- MgHg4Se2Te3 (space group I-4m2): r2SCAN cell volume per atom 32.7 A^3/atom
- β-Ti3Au: WC D(E) averaged from about 0.2 eV below to about 0.2 eV above EF 0.954 states/eV per atom
- Cu2ScInS3Te (space group P1): r²SCAN+SOC calculated energy band gap 1.27 eV
- beta-SrGeP2O8: WC (remark: doubtful: it includes the strain energy of another functional's geometry) formation energy -2.36 eV atom⁻¹
- CaAg5 (space group F-43m): HSE06 lowest optical-branch frequency at the BZ center (negative for an imaginary mode) 47.16 cm^-1
- NiSiO3 (space group R3c): PBEsol cell volume per atom 8.4 A^3/atom
- RbKO (space group R-3m): PET-OMat-S (machine-learned potential) (remark: doubtful: it relaxed to a cell whose proportions differ from the given one's by over 8%) isotropic shear modulus μ (Hill approximation) 8.06 GPa, E_VRH 20.58 GPa, elastic stiffness coefficient c11 38.52 GPa, elastic stiffness coefficient c12 12.84 GPa, elastic stiffness coefficient c13 15.91 GPa, elastic stiffness coefficient c33 12.52 GPa
- ZrTiSi (space group P4/nmm): PBEsol calculated energy band gap 0.00 eV